Calculated properties

| crystal | case | functional | remark | shortest bond length In-N [Å] | longest bond length In-N [Å] | shortest bond length In-O (to the surface) [Å] | longest bond length In-O (to the surface) [Å] | height above the adsorbate-free surface's top heavy atom [Å] |
|---|---|---|---|---|---|---|---|---|
| (101)-oriented α-cristobalite SiO2 with a single-silanol surface concentration of 4.9 × 10¹⁴ cm⁻² | In atom (in C6H20InN3; bonded to 3 N, and to 2 O of the surface) of reacted In(NMe2)3 (turned into C6H20InN3 (with H2 from the slab, on O)), adsorbed at an areal density of 0.61/nm² | r2SCAN+rVV10 | other products may be lower | 2.15 | 2.46 | 2.03 | 2.10 | 1.0 |